Calculated properties

2×1-reconstructed Si(100) with both atoms of each dimer terminated by one H apiece, reaction Si-H* + SiH2I2 → Si-SiH2I* + HI, 1.18 nm² cell by r²SCAN+rVV10 (remark: other bonds change too) → length of the new Si-Si bond in the product 2.34 Å